{"formula": "Y2IrAl3", "sg": "P63/mmc", "xc": "r²SCAN", "electronic density of states near the Fermi level (within about 0.4 eV) [states/eV per atom]": 0.502}
{"formula": "Sc₆PtSe₂", "sg": "#189", "xc": "r²SCAN", "electronic density of states near the Fermi level (within about 0.2 eV) [states/eV per atom]": 1.067}
{"formula": "HfTaC₂", "sg": "#166", "case": "Ti atom occupying a Ta lattice site, substituted fraction x = 1/7", "xc": "GGA-PBEsol", "electronic density of states near the Fermi level (within about 0.4 eV) [states/eV per atom]": 0.265}
{"formula": "LaYO3", "sg": "P6/mmm", "case": "(10-11) surface, 8.1 Å film", "xc": "HSE06", "average nearest-neighbour interatomic distance [Å]": 2.232, "vertical distance between the film's topmost and bottommost nuclei [Å]": 6.680, "minimum nearest-neighbour distance [Å]": 2.155}
{"formula": "CdS", "sg": "#160", "case": "(112̄0) slab, t_film = 8.2 Å", "xc": "LDA", "electron affinity (EA) [eV]": 4.52, "measured": "CdS (P63mc): electron affinity = 4.5 eV (approximate value)"}
{"formula": "Y2ScNiCu2Al3", "sg": "Amm2", "xc": "r²SCAN+SOC", "electronic density of states near the Fermi level (within about 0.4 eV) [states/eV per atom]": 0.681}
{"formula": "ordered Mg₀.₅Zn₁.₅LaIn₂", "sg": "#115", "case": "neutral Zn antisite on the In site (site 1 of 3), calculated in a cell of 30 atoms", "xc": "HISS", "electronic density of states near the Fermi level (within about 0.4 eV) [states/eV per atom]": 0.283}
{"formula": "gersdorffite (NiAsS)", "sg": "#198", "case": "neutral Ni antisite on the As site, calculated in a cell of 24 atoms", "xc": "r²SCAN", "average nearest-neighbor outward relaxation at the defect site [Å]": 0.031, "greatest distance moved by any host atom [Å]": 0.057}
{"formula": "Sc5S6", "sg": "C2/m", "case": "(010) surface, 5.4 Å film", "xc": "GGA-PBEsol", "calculated bandgap energy [eV]": 0.00}
{"formula": "Ti₃TaNb", "case": "(110) surface slab, ca. 10 Å thick, in the ordered crystal's own setting, outermost Nb sites occupied by Sc", "xc": "HSE06", "work function Φ [eV]": 3.29}
{"formula": "GaB₂P₃", "sg": "#44", "case": "(100) slab, t_film = 5.1 Å", "xc": "r²SCAN+SOC", "electron affinity (EA) [eV]": 5.67}
{"formula": "FeRh3Al2", "sg": "P4/mmm", "xc": "GGA-PBEsol", "lattice parameter along the a axis [Å]": 2.953, "length of lattice vector c [Å]": 8.984, "theoretical density [g cm⁻³]": 8.873, "average nearest-neighbour interatomic distance [Å]": 2.557, "Rh–neighbour distance averaged over the 8 closest atoms [Å]": 2.569}